Task: estimate the transition-state theory on r2SCAN+rVV10 result for the reaction O-[C3H9Si]* + MoCl5 → O-MoCl4* + [C3H9Si]Cl at a full inhibitor layer of (dimethylamino)trimethylsilane (bound by SiMe3(NMe2) + H* → SiC3H9* + C2H7N; 2.8 per nm²) on Cu native-oxide surrogate, Cu2O(100) with 5.6 bridging OH per square nanometer (1.43 nm² cell, gas at 10 Pa) (remark: not checked against measurements; an unconfirmed saddle; its electronic state is in doubt; the adsorbed precursor is ionized, so this holds only at about one per cell; with estimated vibrations).
Answer: log10 of the net rate per site in s⁻¹, ignoring competing reactions (250 °C) -12.4, log10 of the net rate per site in s⁻¹, ignoring competing reactions (400 °C) -9.6 and log10 of the net rate per site in s⁻¹, ignoring competing reactions (550 °C) -7.7

Task: estimate the r2SCAN on HSE06 geometries result for a defect pair of a boron-for-silicon substitution and copper in an interstitial position in α-quartz SiO2 in No. 154 (charge +1, spin 1/2, about C1 symmetry, nucleus: Cu with 3 O at 1.84 to 2.00 Å and 1 B at 2.53 Å, part of the defect and with the most spin) (remark: transition-metal guests' couplings missed their lab check; the orbital term is left out, and may be large).
Answer: axial ⁶³Cu hyperfine coupling b (A∥ = a + 2b) -234 MHz

Q: What does HSE06 on r2SCAN geometries give for P_Ge at a Lomer edge dislocation in cubic Ge in No. 227 (Burgers vector 1/2⟨110⟩, line along ⟨110⟩, glide plane (001), core structure: 5/7 ring, one defect per 16.1 Å of line) (remark: not checked against measurements; an electronic state is unsure; the crystal between the cell's cores is strongly sheared)?
A: The most stable charge state (at the core, Fermi level 12% of the way up the gap) is 1 e and the most stable charge state (in the bulk, Fermi level 12% of the way up the gap) is 1 e.

Task: estimate the a collision-limit estimate on ωB97M-V//PBE0-D3(BJ) result for the gas-phase reaction Ge(NMe2)2(OiPr)2 → Ge(NMe2)2(OiPr) + OiPr (remark: not checked against measurements).
Answer: log10 of an upper bound on the high-pressure rate constant in s⁻¹ (200 °C) -21.9, log10 of an upper bound on the high-pressure rate constant in s⁻¹ (300 °C) -14.3 and log10 of an upper bound on the high-pressure rate constant in s⁻¹ (400 °C) -9.1

Task: estimate the HSE06 result for a defect pair of an oxygen-for-carbon substitution and a silicon vacancy in 3C-SiC in No. 216 (3C polytype, charge 0, spin 1, about C3v symmetry, nucleus: C with 3 Si at 1.83 Å, with the most spin, mean of 3 alike).
Answer: isotropic ¹³C hyperfine coupling a 69.0 MHz, axial ¹³C hyperfine coupling b (A∥ = a + 2b) 23.2 MHz, net spin on the atom (in its Voronoi cell) 0.536 electrons, net s spin on the atom (in its PAW sphere) 0.028 electrons and net p spin on the atom (in its PAW sphere) 0.268 electrons

Q: What does scalar-relativistic PBE0 give for an isolated Fe⁰–Hg⁰ atom pair (lowest electronic state found, spin-unrestricted) (remark: unlike r2SCAN's)?
A: The net number of unpaired spins (1.5 Å apart) is 4.

Task: estimate the r2SCAN-D4//ωB97X-D3(BJ) result for the gas-phase electron-impact dissociative ionization e + SiHF2Br → SiF2Br⁺ + H + 2e (remark: not checked against measurements).
Answer: thermochemical threshold energy at 0 K 12.37 eV

Task: estimate the ωB97X-D3(BJ) result for gaseous PhPO3H2⁻ (doublet, anion of: phenylphosphonic acid) (remark: the ion is at best metastable).
Answer: zero-point energy 3.321 eV

Q: What does r2SCAN with semicore states give for an O atom (bonded to 1 In, 1 Ga and 2 Zn at 1.83 to 2.22 Å) in non-crystalline In–Ga–Zn oxide with [In]:[Ga]:[Zn] = 1:1:2 (defect-free, quenched sample 5) (remark: such values missed their lab check; a learned potential made the glass)?
A: The quadrupole coupling C_Q of ¹⁷O is -3.00 MHz.

Q: What does ωB97M-V/SMD//B3LYP-D4 with 12 explicit outer waters give for the acid dissociation [Ru(H2PO4)(H2O)5]²⁺ ⇌ [Ru(HPO4)(H2O)5]⁺ + H⁺ in water (ligand, in any protonation state: phosphate) (remark: this method missed its lab check; the method's mean absolute error on like measurements is 1.6 log units)?
A: The pKa at 25 °C is 0.0 and the standard Gibbs energy of reaction at 25 °C is -0.2 kJ/mol.

Task: estimate the r2SCAN on r2SCAN+rVV10 geometries result for a C atom (bonded to 3 H and N; one of 4 alike) of gaseous bis(1-dimethylamino-2-methyl-2-propoxo)tin (Sn(dmamp)2) (isolated molecule).
Answer: Bader charge of C (ground state) 0.26 e, Bader charge of C (with the core hole, counting its charge) -0.77 e and range of the initial-state C 1s shifts over the like atoms (highest less lowest) 0.34 eV

Q: What does r2SCAN-D4/SMD//B3LYP-D4 with 12 explicit outer waters give for the reduction [SnF3(OH)2(H2O)]⁻ + 2 H⁺ + 2 e⁻ → [SnF3]⁻ + 3 H2O in aqueous solution (remark: the method's mean absolute error on like measurements is 0.30 V)?
A: The standard reduction potential vs SHE is 0.09 V.

Q: What does harmonic transition-state theory on RPBE//rev-vdW-DF2 give for the elementary step Ru(CH3C(O)CHC(CH2)O)(ads) → Ru(ads) + CH3C(O)CHC(CH2)O(ads) on the Ru(0001) surface?
A: The log10 of the forward rate constant in s⁻¹ (200 °C) is 6.7, the log10 of the forward rate constant in s⁻¹ (300 °C) is 7.7, the log10 of the forward rate constant in s⁻¹ (400 °C) is 8.4 and the log10 of the backward rate constant in s⁻¹ (300 °C, per site at unit coverages) is 9.9.

Q: What does ωB97M-V/C-PCM//B3LYP-D4 give for the cleavage of the Ga–O bond in the Ga(OH)2(H2O)–OIn(OH)2(H2O) cluster (a model of In, Ga, Zn or Sn oxide, e.g. IGZO or ITO) by aqueous HCl (3 further explicit waters, etchant at 1 mol/L, its parts already together, a path on which the metal first binds the new group) (remark: this method missed its lab check; the change with temperature is unreliable; rough, as its top isn't a saddle; the metal has fewer neighbors than in many solids, so may react far more easily than its film; the metal may hold too few waters; ωB97M-V's barriers on metals are below measured ones; forms with a further bridge, which can be much lower, were left out)?
A: The log10 of the Eyring rate per bond in s⁻¹ (80 °C, 1 mol/L of preassociated etchant) is 7.3.

Q: What does r2SCAN+rVV10 give for the etch step *NbO + *Cl → NbOCl(g) (the Nb is an adatom, and takes Cl from the terrace) on (110) surface of niobium carrying 0.8 Cl per nm² on the terrace (1.23 nm² cell) (remark: the open-shell product is less sure)?
A: The zero-point correction to the reaction energy (to the separated products) is -0.04 eV.

Task: estimate the ωB97M(2)//PBE0-D3(BJ) result for the gas-phase reaction SiH2I2 → SiHI2 + H.
Answer: bond dissociation enthalpy at 298 K 365.7 kJ/mol

Q: What does r2SCAN+rVV10//rev-vdW-DF2 give for the reaction N(CH3)2* + HI* → HN(CH3)2* + I* on Mo(110) (remark: the same calculation in rev-vdW-DF2 missed its lab check; probably too high; no saddle, as the path falls straight to the products)?
A: The energy of the proposed path's top above the separately adsorbed reactants is 0.59 eV.

Q: What does transition-state theory on optB88-vdW//r2SCAN+rVV10 give for the reaction MoO2Cl2 → MoO2Cl* + Cl* at a full inhibitor layer of butanethiol (bound by BuSH + OH* → C4H9S* + H2O; 3.3 per nm²), less one molecule per cell, on amorphous HfO2 with 6.7 OH per 100 Å² of surface (1.19 nm² cell, gas at 10 Pa) (remark: not checked against measurements; from a constrained structure, not a true saddle; in the adsorbed product the ligand only bridges to the surface; one patch of a glass that a learned potential made; the product can fall back, so it assumes a further step that takes 1 s; with estimated vibrations)?
A: The log10 of the net rate per site in s⁻¹, ignoring competing reactions (250 °C) is -2.6, the log10 of the net rate per site in s⁻¹, ignoring competing reactions (400 °C) is -5.1 and the log10 of the net rate per site in s⁻¹, ignoring competing reactions (550 °C) is -6.6.

Task: estimate the PBE0-D3(BJ)//ωB97X-D3(BJ) result for the formation of Pt(SiH2Cl)Cl3(CO)2 from PtCl2(CO)2 and SiH2Cl2 by gas-phase oxidative addition (remark: the same calculation in ωB97M-V missed its lab check on activation energies; part of the path wasn't followed, so the barrier may be higher).
Answer: activation enthalpy at 298 K (from separated reactants, singlet path) 179.4 kJ/mol

Task: estimate the RPBE ΔSCF on r2SCAN+rVV10 geometries result for a C atom (bonded to H and 2 C, and to 2 Ir of the surface) of intact adsorbed (1,3-cyclohexadiene)(methylcyclopentadienyl)iridium on bare Ir(111) (coverage 0.98 per nm²) (remark: its lab check passed, but had no case like this; partly dissociated, with a bond stretched by over 18%).
Answer: core-level C 1s binding energy (from the Fermi level, calibrated to one measured line) 284.78 eV

Q: What does optB88-vdW//rev-vdW-DF2 give for a layer of surface-bound CH3 on (131)-oriented C54-TiSi2 with silicon–titanium termination (unit cell with a < b < c) (1.11 nm² cell) (remark: not checked against measurements; the surface itself rearranges; at best metastable in rev-vdW-DF2)?
A: The mean adsorption energy per adsorbate (negative if bound) (11.8 per nm²) is -1.61 eV.

Q: What does PBEsol give for MoIr3 in P63/mmc (remark: not checked against measurements)?
A: The electron-phonon coupling constant λ is 0.369, the transport electron-phonon coupling constant λ_tr (along a) is 0.372, the transport electron-phonon coupling constant λ_tr (along c) is 0.383 and the logarithmic average phonon energy ω_log is 19.3 meV.

Q: What does ωB97M-V//ωB97X-D3(BJ) give for the gas-phase dissociative electron attachment e⁻ + SiMe2(iPr) → SiMe2⁻ + iPr (remark: not checked against measurements)?
A: The thermochemical threshold energy at 0 K is 1.90 eV.

Task: estimate the r2SCAN+rVV10//rev-vdW-DF2 result for Co/CoSi2(111) adlayer system with atomic Co on the Si termination (1.12 nm² cell) (remark: not checked against measurements; the surface itself rearranges; may include the slab's own magnetism).
Answer: mean formation energy per adsorbate (23.3 per nm², against Co(s)) 0.28 eV